Relaxed structures from a DFT study of interstitial Be at the Lomer edge dislocation in Si (Fd-3m)

They can include metastable forms and reference structures, such as a clean host or a free molecule. Learned potentials proposed many of the starting structures, and made any amorphous part.

The defect in the dipole's cell (BeSi560), relaxed in r2SCAN:
561
Lattice="19.118 -19.3038 -1.9265 19.1181 19.3038 1.9234 0 0 15.3992" pbc="T T T"
Si 19.199 -17.232 -0.005
Si 17.407 -15.808 0.001
Si 21.223 -15.846 -0.002
Si 19.659 -11.677 0.025
Si 23.487 -11.702 0.011
Si 12.149 -11.572 -0.015
Si 15.89 -11.647 0.007
Si 25.463 -10.354 0.006
Si 10.213 -10.303 -0.009
Si 14.045 -10.27 0.003
Si 17.787 -10.292 0.002
Si 21.578 -10.299 0.012
Si 8.264 -6.47 -0.001
Si 12.103 -6.457 -0.004
Si 15.818 -6.29 -0.002
Si 19.528 -6.173 -0.001
Si 23.399 -6.148 -0.002
Si 27.334 -6.054 0.011
Si 31.239 -6.085 0.018
Si 10.179 -5.227 -0.004
Si 6.477 -5.016 -0.005
Si 13.886 -5.008 -0.003
Si 17.573 -4.799 -0.002
Si 21.395 -4.791 -0.001
Si 33.294 -4.817 0.04
Si 25.289 -4.732 0
Si 29.284 -4.612 0.02
Si 8.99 -1.238 -0.002
Si 11.373 -1.237 -0.002
Si 5.394 -0.76 -0.004
Si 14.975 -0.757 -0.002
Si 1.527 -0.7 -0.007
Si 18.855 -0.701 -0.002
Si 22.736 -0.661 -0.002
Si 35.898 -0.684 -0.029
Si 31.959 -0.571 -0.032
Si 26.683 -0.543 -0.001
Si 18.844 -18.579 1.923
Si 17.592 -14.458 1.923
Si 21.4 -14.478 1.923
Si 19.547 -13.076 1.923
Si 23.403 -13.121 1.922
Si 15.833 -12.972 1.924
Si 10.204 -9.024 1.923
Si 14.039 -8.983 1.923
Si 17.779 -8.955 1.924
Si 21.569 -8.906 1.924
Si 25.455 -8.922 1.928
Si 29.304 -8.948 1.931
Si 8.268 -7.753 1.922
Si 12.114 -7.728 1.923
Si 15.886 -7.6 1.923
Si 19.628 -7.537 1.923
Si 23.486 -7.538 1.925
Si 27.376 -7.49 1.932
Si 10.185 -3.985 1.924
Si 6.573 -3.717 1.923
Si 13.798 -3.709 1.923
Si 17.387 -3.445 1.923
Si 21.22 -3.422 1.923
Si 33.456 -3.363 1.922
Si 25.171 -3.333 1.923
Si 29.316 -3.119 1.922
Si 8.495 -2.472 1.924
Si 11.873 -2.47 1.923
Si 4.975 -2.094 1.923
Si 15.398 -2.089 1.923
Si 19.201 -2.043 1.923
Si 23.065 -2.012 1.923
Si 35.565 -2.032 1.912
Si 27.07 -1.892 1.923
Si 31.578 -1.899 1.916
Si 7.933 1.897 1.923
Si 12.45 1.896 1.924
Si 3.935 2.03 1.923
Si 16.458 2.023 1.923
Si 20.323 2.057 1.923
Si 24.124 2.1 1.923
Si 34.543 2.108 1.914
Si 27.647 2.476 1.918
Si 31.027 2.474 1.922
Si 10.192 3.106 1.923
Si 6.042 3.349 1.924
Si 14.349 3.339 1.924
Si 18.303 3.435 1.923
Si 22.135 3.46 1.923
Si 25.724 3.721 1.921
Si 32.945 3.726 1.917
Si 29.337 3.989 1.92
Si 8.26 7.481 1.928
Si 12.133 7.471 1.926
Si 16.045 7.56 1.924
Si 19.891 7.559 1.922
Si 23.628 7.619 1.918
Si 27.398 7.739 1.915
Si 10.195 8.914 1.928
Si 14.059 8.918 1.926
Si 17.962 8.947 1.924
Si 21.734 8.982 1.919
Si 25.471 9.007 1.918
Si 23.658 13.014 1.913
Si 16.091 13.098 1.937
Si 19.96 13.11 1.92
Si 18.076 14.475 1.93
Si 21.896 14.514 1.907
Si 17.407 -15.808 3.846
Si 21.223 -15.846 3.848
Si 19.658 -11.677 3.822
Si 23.483 -11.706 3.835
Si 15.889 -11.647 3.84
Si 25.459 -10.361 3.841
Si 14.044 -10.269 3.844
Si 17.785 -10.292 3.845
Si 21.576 -10.301 3.833
Si 8.271 -6.474 3.847
Si 15.821 -6.291 3.849
Si 19.531 -6.173 3.848
Si 23.405 -6.144 3.85
Si 31.271 -6.052 3.848
Si 27.355 -6.034 3.848
Si 6.486 -5.022 3.848
Si 13.89 -5.009 3.849
Si 17.576 -4.799 3.848
Si 21.399 -4.79 3.848
Si 33.335 -4.757 3.847
Si 25.299 -4.727 3.849
Si 29.318 -4.576 3.848
Si 8.994 -1.239 3.849
Si 11.377 -1.238 3.849
Si 5.4 -0.762 3.85
Si 14.976 -0.758 3.848
Si 1.528 -0.703 3.849
Si 18.855 -0.701 3.849
Si 22.734 -0.66 3.848
Si 35.905 -0.674 3.847
Si 26.682 -0.541 3.848
Si 31.977 -0.55 3.847
Si 7.535 0.548 3.849
Si 12.84 0.547 3.849
Si 3.595 0.675 3.849
Si 16.789 0.672 3.848
Si 20.668 0.715 3.848
Si 24.546 0.769 3.848
Si 34.113 0.772 3.847
Si 28.142 1.246 3.847
Si 30.525 1.243 3.848
Si 10.193 4.565 3.849
Si 6.169 4.744 3.849
Si 14.224 4.734 3.849
Si 18.124 4.804 3.848
Si 21.945 4.816 3.848
Si 25.627 5.022 3.848
Si 33.036 5.028 3.847
Si 29.331 5.236 3.848
Si 8.232 6.03 3.848
Si 12.158 6.022 3.848
Si 16.119 6.158 3.849
Si 19.99 6.192 3.848
Si 23.697 6.31 3.848
Si 27.409 6.473 3.849
Si 31.25 6.474 3.847
Si 21.729 10.318 3.846
Si 25.458 10.295 3.844
Si 19.879 11.737 3.846
Si 23.611 11.69 3.84
Si 18.284 15.856 3.846
Si 22.103 15.852 3.846
Si 20.292 17.258 3.844
Si 19.199 -17.232 3.852
Si 12.147 -11.571 3.862
Si 10.211 -10.301 3.857
Si 12.107 -6.459 3.851
Si 10.185 -5.229 3.85
Si 14.054 10.346 3.855
Si 17.962 10.334 3.851
Si 16.034 11.705 3.859
Si 12.119 11.786 3.864
Si 17.651 -14.354 5.692
Si 21.441 -14.433 5.74
Si 19.597 -13.02 5.739
Si 18.86 -18.561 5.794
Si 23.43 -13.095 5.757
Si 15.832 -12.956 5.763
Si 10.198 -9.009 5.777
Si 14.049 -8.993 5.774
Si 17.785 -8.959 5.77
Si 21.56 -8.927 5.768
Si 25.449 -8.931 5.764
Si 29.302 -8.949 5.763
Si 8.263 -7.743 5.777
Si 12.122 -7.734 5.776
Si 15.891 -7.604 5.773
Si 23.477 -7.551 5.769
Si 19.63 -7.54 5.771
Si 27.372 -7.495 5.762
Si 10.184 -3.984 5.775
Si 6.574 -3.718 5.774
Si 13.798 -3.709 5.775
Si 17.387 -3.446 5.773
Si 21.219 -3.423 5.773
Si 33.456 -3.364 5.773
Si 25.171 -3.333 5.773
Si 29.316 -3.119 5.774
Si 8.494 -2.471 5.774
Si 11.873 -2.47 5.775
Si 4.975 -2.095 5.776
Si 15.398 -2.089 5.774
Si 19.201 -2.044 5.774
Si 23.064 -2.013 5.773
Si 35.565 -2.033 5.782
Si 27.07 -1.892 5.772
Si 31.578 -1.899 5.779
Si 7.933 1.896 5.775
Si 12.45 1.895 5.774
Si 3.935 2.029 5.775
Si 16.458 2.023 5.774
Si 20.323 2.057 5.774
Si 24.123 2.101 5.774
Si 34.543 2.107 5.78
Si 27.646 2.476 5.777
Si 31.027 2.474 5.774
Si 10.192 3.106 5.774
Si 6.042 3.349 5.774
Si 14.349 3.338 5.774
Si 18.303 3.435 5.774
Si 22.135 3.461 5.774
Si 25.724 3.721 5.775
Si 32.945 3.726 5.777
Si 29.337 3.989 5.776
Si 8.256 7.474 5.772
Si 12.131 7.465 5.774
Si 16.046 7.558 5.774
Si 19.895 7.556 5.774
Si 23.629 7.62 5.776
Si 27.395 7.744 5.78
Si 10.191 8.904 5.773
Si 14.058 8.91 5.774
Si 17.967 8.942 5.774
Si 21.736 8.983 5.775
Si 25.467 9.014 5.777
Si 23.675 12.997 5.772
Si 16.109 13.12 5.774
Si 19.974 13.104 5.773
Si 18.107 14.489 5.773
Si 21.92 14.492 5.773
Si 19.311 -17.082 7.615
Si 17.524 -15.657 7.597
Si 21.308 -15.774 7.666
Si 15.908 -11.655 7.696
Si 19.655 -11.692 7.691
Si 23.485 -11.707 7.692
Si 12.147 -11.559 7.7
Si 25.461 -10.357 7.693
Si 10.21 -10.294 7.7
Si 14.058 -10.277 7.699
Si 17.794 -10.292 7.695
Si 21.573 -10.309 7.695
Si 8.262 -6.465 7.702
Si 12.105 -6.459 7.7
Si 15.82 -6.293 7.699
Si 19.528 -6.177 7.697
Si 23.396 -6.154 7.694
Si 27.332 -6.058 7.683
Si 31.237 -6.086 7.676
Si 10.181 -5.228 7.701
Si 6.476 -5.013 7.704
Si 13.888 -5.009 7.7
Si 17.574 -4.801 7.698
Si 21.394 -4.794 7.697
Si 33.293 -4.817 7.654
Si 25.287 -4.736 7.693
Si 29.282 -4.614 7.674
Si 8.99 -1.238 7.699
Si 11.373 -1.237 7.7
Si 5.394 -0.76 7.703
Si 14.975 -0.757 7.698
Si 1.527 -0.701 7.707
Si 18.855 -0.701 7.699
Si 22.735 -0.661 7.698
Si 35.898 -0.685 7.722
Si 31.959 -0.571 7.727
Si 26.683 -0.542 7.697
Si 7.533 0.55 7.701
Si 12.839 0.547 7.699
Si 3.595 0.683 7.706
Si 16.789 0.671 7.698
Si 20.67 0.714 7.698
Si 24.549 0.767 7.697
Si 34.13 0.775 7.72
Si 28.151 1.242 7.702
Si 30.534 1.238 7.699
Si 10.198 4.565 7.699
Si 14.227 4.734 7.699
Si 6.179 4.75 7.695
Si 18.128 4.804 7.699
Si 21.951 4.815 7.7
Si 25.64 5.014 7.707
Si 33.069 4.984 7.732
Si 29.351 5.22 7.713
Si 8.239 6.032 7.697
Si 12.161 6.022 7.699
Si 16.122 6.158 7.7
Si 19.994 6.191 7.7
Si 23.707 6.305 7.703
Si 31.279 6.445 7.713
Si 27.426 6.461 7.706
Si 14.053 10.346 7.693
Si 17.96 10.334 7.697
Si 21.727 10.321 7.7
Si 25.455 10.302 7.704
Si 16.033 11.705 7.689
Si 19.877 11.739 7.701
Si 23.607 11.694 7.706
Si 12.117 11.785 7.684
Si 18.283 15.855 7.701
Si 22.103 15.851 7.701
Si 20.292 17.258 7.702
Si 18.834 -18.191 9.624
Si 17.642 -14.421 9.623
Si 21.437 -14.442 9.622
Si 23.428 -13.098 9.622
Si 15.86 -12.964 9.623
Si 19.577 -13.048 9.623
Si 10.199 -9.011 9.624
Si 14.05 -8.992 9.624
Si 17.786 -8.961 9.623
Si 21.561 -8.926 9.622
Si 25.45 -8.929 9.621
Si 29.302 -8.945 9.619
Si 8.263 -7.745 9.625
Si 12.123 -7.734 9.624
Si 15.893 -7.605 9.623
Si 23.478 -7.55 9.621
Si 19.63 -7.542 9.622
Si 27.372 -7.49 9.619
Si 10.17 -3.981 9.625
Si 6.547 -3.705 9.628
Si 13.79 -3.708 9.625
Si 33.315 -3.45 9.571
Si 17.382 -3.447 9.623
Si 21.212 -3.426 9.622
Si 25.151 -3.343 9.62
Si 29.241 -3.171 9.591
Si 8.478 -2.467 9.624
Si 11.862 -2.469 9.627
Si 4.939 -2.084 9.632
Si 15.393 -2.09 9.623
Si 35.361 -2.116 9.58
Si 19.195 -2.045 9.623
Si 23.055 -2.017 9.622
Si 31.43 -2.003 9.584
Si 27.043 -1.908 9.616
Si 7.94 1.899 9.625
Si 12.453 1.897 9.624
Si 3.962 2.043 9.625
Si 16.462 2.024 9.624
Si 20.332 2.057 9.624
Si 24.141 2.098 9.626
Si 34.788 2.185 9.554
Si 31.086 2.423 9.643
Si 27.689 2.46 9.643
Si 10.197 3.107 9.625
Si 14.353 3.339 9.624
Si 6.058 3.356 9.622
Si 18.309 3.435 9.624
Si 22.147 3.458 9.624
Si 25.756 3.707 9.632
Si 29.397 3.959 9.636
Si 8.26 7.48 9.621
Si 12.133 7.471 9.622
Si 16.045 7.561 9.623
Si 19.891 7.559 9.624
Si 23.627 7.622 9.625
Si 27.398 7.744 9.626
Si 10.195 8.914 9.62
Si 14.059 8.918 9.622
Si 17.962 8.948 9.624
Si 21.733 8.984 9.626
Si 25.469 9.01 9.625
Si 23.657 13.017 9.634
Si 16.091 13.098 9.61
Si 19.959 13.111 9.627
Si 18.074 14.476 9.618
Si 21.895 14.516 9.64
Si 33.025 3.657 9.673
Si 12.148 -11.559 11.547
Si 25.461 -10.356 11.549
Si 10.21 -10.295 11.548
Si 14.058 -10.277 11.548
Si 21.573 -10.309 11.549
Si 8.261 -6.466 11.549
Si 12.104 -6.459 11.548
Si 15.819 -6.293 11.548
Si 19.527 -6.177 11.548
Si 23.395 -6.154 11.548
Si 27.334 -6.051 11.547
Si 31.235 -6.075 11.547
Si 10.179 -5.229 11.548
Si 6.474 -5.015 11.549
Si 13.888 -5.01 11.548
Si 17.573 -4.802 11.548
Si 21.393 -4.794 11.548
Si 33.282 -4.789 11.547
Si 25.284 -4.736 11.547
Si 29.281 -4.598 11.547
Si 8.975 -1.232 11.548
Si 11.362 -1.23 11.549
Si 36.324 -1.161 11.546
Si 14.974 -0.757 11.548
Si 31.928 -0.812 11.546
Be 34.175 -0.834 11.545
Si 5.343 -0.734 11.55
Si 18.856 -0.701 11.548
Si 22.741 -0.663 11.547
Si 1.329 -0.599 11.55
Si 26.699 -0.552 11.547
Si 12.837 0.547 11.549
Si 7.511 0.555 11.549
Si 3.528 0.712 11.55
Si 16.789 0.671 11.548
Si 20.674 0.712 11.548
Si 24.561 0.76 11.548
Si 30.633 1.134 11.547
Si 35.438 1.112 11.547
Si 28.218 1.195 11.546
Si 10.199 4.569 11.548
Si 14.227 4.736 11.549
Si 6.182 4.752 11.549
Si 18.127 4.805 11.548
Si 21.951 4.814 11.548
Si 25.637 5.018 11.547
Si 33.066 5.027 11.547
Si 29.352 5.226 11.547
Si 8.241 6.037 11.548
Si 12.162 6.026 11.548
Si 16.121 6.16 11.549
Si 19.993 6.191 11.548
Si 23.705 6.306 11.548
Si 27.425 6.462 11.547
Si 31.268 6.466 11.547
Si 14.05 10.35 11.547
Si 17.953 10.339 11.549
Si 25.456 10.299 11.549
Si 16.025 11.714 11.547
Si 12.116 11.792 11.543
Si 18.191 15.865 11.539
Si 19.311 -17.08 11.632
Si 21.309 -15.772 11.58
Si 17.524 -15.657 11.649
Si 15.908 -11.655 11.551
Si 19.655 -11.692 11.554
Si 23.485 -11.706 11.552
Si 17.795 -10.292 11.551
Si 21.722 10.324 11.55
Si 19.869 11.742 11.551
Si 23.608 11.689 11.551
Si 22.038 15.893 11.57
Si 20.191 17.292 11.563
Si 33.025 3.657 13.42
Si 18.86 -18.56 13.452
Si 21.443 -14.431 13.506
Si 23.432 -13.093 13.489
Si 15.833 -12.956 13.484
Si 19.598 -13.019 13.506
Si 10.198 -9.011 13.472
Si 14.049 -8.993 13.473
Si 17.785 -8.959 13.476
Si 21.56 -8.926 13.477
Si 25.45 -8.928 13.476
Si 29.302 -8.945 13.475
Si 8.262 -7.745 13.472
Si 12.122 -7.735 13.472
Si 15.891 -7.604 13.474
Si 23.477 -7.55 13.475
Si 19.63 -7.54 13.475
Si 27.373 -7.49 13.477
Si 10.169 -3.981 13.472
Si 6.548 -3.707 13.471
Si 13.789 -3.707 13.471
Si 17.382 -3.446 13.472
Si 21.212 -3.424 13.472
Si 33.316 -3.449 13.523
Si 25.152 -3.34 13.473
Si 29.242 -3.17 13.503
Si 8.477 -2.467 13.472
Si 11.862 -2.469 13.471
Si 4.94 -2.085 13.467
Si 15.393 -2.09 13.472
Si 35.363 -2.116 13.513
Si 19.195 -2.044 13.473
Si 23.056 -2.016 13.473
Si 31.431 -2.002 13.51
Si 27.045 -1.906 13.478
Si 7.94 1.899 13.473
Si 12.453 1.897 13.473
Si 3.962 2.044 13.473
Si 16.462 2.024 13.473
Si 20.331 2.057 13.472
Si 24.141 2.098 13.47
Si 34.788 2.185 13.539
Si 31.087 2.422 13.451
Si 27.689 2.459 13.45
Si 10.197 3.108 13.473
Si 14.352 3.34 13.474
Si 6.059 3.357 13.476
Si 18.308 3.435 13.473
Si 22.147 3.458 13.472
Si 25.756 3.706 13.463
Si 29.397 3.958 13.457
Si 8.26 7.481 13.475
Si 12.132 7.471 13.474
Si 16.044 7.561 13.473
Si 19.89 7.558 13.473
Si 23.627 7.621 13.471
Si 27.398 7.743 13.469
Si 10.194 8.915 13.474
Si 14.058 8.918 13.474
Si 17.961 8.947 13.473
Si 21.733 8.982 13.472
Si 25.469 9.009 13.471
Si 23.659 13.011 13.472
Si 16.081 13.115 13.473
Si 19.947 13.119 13.473
Si 18.064 14.495 13.473
Si 21.895 14.503 13.473
Si 17.652 -14.353 13.554
Si 7.533 0.55 15.396
Si 12.839 0.547 15.398
Si 3.595 0.684 15.392
Si 16.789 0.671 15.398
Si 20.67 0.714 15.398
Si 24.55 0.767 15.398
Si 34.13 0.776 15.374
Si 28.151 1.242 15.392
Si 30.534 1.238 15.396
Si 10.198 4.568 15.399
Si 14.227 4.735 15.399
Si 6.181 4.753 15.403
Si 18.127 4.805 15.398
Si 21.95 4.814 15.396
Si 25.64 5.013 15.388
Si 33.07 4.983 15.362
Si 29.352 5.217 15.381
Si 8.241 6.036 15.401
Si 12.161 6.026 15.399
Si 16.121 6.16 15.398
Si 19.993 6.191 15.397
Si 23.707 6.303 15.392
Si 31.28 6.444 15.38
Si 27.427 6.458 15.388
Si 14.05 10.35 15.4
Si 17.953 10.338 15.398
Si 21.722 10.323 15.394
Si 25.456 10.298 15.395
Si 16.026 11.714 15.4
Si 19.869 11.742 15.395
Si 23.608 11.689 15.394
Si 12.116 11.792 15.404
Si 18.192 15.865 15.407
Si 22.039 15.892 15.377
Si 20.192 17.292 15.383
